DFT results

Task: estimate the PW91 result for WC-type molybdenum monocarbide (+2.25% shear strain between [1-100] and [11-20]).
Answer: electronic DOS in a window of about ±0.2 eV centered on the Fermi energy 0.214 states/eV per atom and average Fermi velocity 5.548 10⁵ m/s

Task: estimate the rev-vdW-DF2 result for h-boron nitride (P63/mmc) (+0.75% uniaxial strain along [0001]).
Answer: strain energy E_s -0.006 meV/atom and σ_uniaxial (tensile > 0) 0.258 GPa

Task: estimate the DFT-LDA result for HfTi2Ni2Si3 (Pm).
Answer: calculated energy band gap 0.0 eV

Task: estimate the DFT (PBEsol) result for HfTi2TaSi4 (Pmmm) (at 4 GPa).
Answer: electronic DOS in a window of about ±0.2 eV centered on the Fermi energy 0.546 states/eV per atom

Q: What does LAK give for a sheet of VBr3?
A: The net spin moment is 0.5 μ_B/atom.

Q: What does DFT (PBE) give for WTiSe2Te2 (P-6m2)?
A: The electronic DOS in a window of about ±0.2 eV centered on the Fermi energy is 0.460 states/eV per atom.

Q: What does PET-OMat-S (machine-learned potential) give for Nb3WO8 (C2/m)?
A: The Voigt–Reuss–Hill shear modulus is 88.27 GPa, the aggregate Young's modulus Y (VRH) is 233.4 GPa, the Voigt-Reuss-Hill Poisson ratio ν_VRH is 0.322, the longitudinal sound velocity v_l (polycrystalline) is 7.132 km s⁻¹, the isotropic aggregate V_S is 3.655 km s⁻¹ and the elastic-constant Debye temperature T_D is 527.1 K.

Q: What does DFT (PBE) give for a free-standing 2D crystal of Mo2SeS3 (+1.6% uniaxial strain along a shortest lattice vector, other dimensions held)?
A: The electron affinity is 4.0 eV.

Q: What does PET-OMat-S (machine-learned potential) give for MgCdSe2 (P3m1)?
A: The bulk modulus B is 44 GPa.

Q: What does r2SCAN meta-GGA give for VWO5 (I4mm) (at 7.5 GPa)?
A: The cell volume per atom is 16 Å^3/atom.

Task: estimate the DFT (PBEsol) result for Sr3Zr3In2N2 (P-4m2) (-2.4% biaxial strain in the (001) plane).
Answer: electronic DOS in a window of about ±0.2 eV centered on the Fermi energy 0.539 states/eV per atom, strain energy E_s 13.79 meV/atom and average in-plane normal stress (+ tensile, − compressive) -4.283 GPa

Task: estimate the MACE-MPA-0 (machine-learned potential) result for ScInN2 (C2/m) (+3% biaxial strain in the (001) plane).
Answer: cell volume per atom 13 Å^3/atom

Q: What does r2SCAN+rVV10 give for tetragonal BiOI (P4/nmm) (remark: doubtful)?
A: The directionally averaged hole effective mass (harmonic mean) is 0.629 m₀.

Q: What does PET-OMat-S (machine-learned potential) give for Hf2Ti3N5 (R-3m) (+2% biaxial strain in the (0001) plane)?
A: The cell volume per atom is 11 Å^3/atom.

In the lab, ZnO (wurtzite, P63mc) shows a band gap of 3.35 eV (300 K, direct).
Task: estimate the DFT-LDA result for zinc(II) oxide (P63/mmc).
Answer: calculated E_g^dir 0.704 eV

Task: estimate the GFN1-xTB (tight binding) result for anti-CdI2-type dititanium monoxide (P-3m1).
Answer: cell volume per atom 13 Å^3/atom